Simulation summary

compound  symmetry  system  theory  remark  result
reactant complex of the gas-phase abstraction Pt(MeCp)(CH3)3 + CH3 → Pt(cyclo[C(CH2)CHCHCHCH])(CH3)3 + CH4  -  multiplicity: doublet  PBE0-D3(BJ)//ωB97X-D3(BJ)  not checked against measurements  enthalpy minus the summed enthalpies of the isolated reactants, all at 298 K -4.4 kJ/mol
O–Rh pair (neutral atoms, isolated)  -  lowest electronic state found, unrestricted calculation  scalar-relativistic MP2  unlike r2SCAN's  excess of α over β electrons at an interatomic distance of 1.1 Å 1; excess of α over β electrons at an interatomic distance of 1.2 Å 1
Rh2Si  Pnma  (011) surface, outer planes as cut: Rh2/Si2/Si2/Rh2 at depths of 0.0/0.1/1.1/1.3 Å, axes: 5.5 × 3.9 × 7.4 Å  RPBE//rev-vdW-DF2  not checked against measurements  vacuum work function 4.24 eV
gaseous InMe2(OtBu)  -  name: (tert-butoxo)dimethylindium  binary-encounter-Bethe (BEB) theory on Hartree-Fock orbitals with an ωB97M-V threshold  not checked against measurements  ⟨σ_ion v⟩ for Maxwellian electrons at kT_e = 2 eV 4.5e-16 m³/s; ⟨σ_ion v⟩ for Maxwellian electrons at kT_e = 3 eV 3.7e-15 m³/s; ⟨σ_ion v⟩ for Maxwellian electrons at kT_e = 5 eV 2.6e-14 m³/s; ⟨σ_ion v⟩ for Maxwellian electrons at kT_e = 10 eV 1.4e-13 m³/s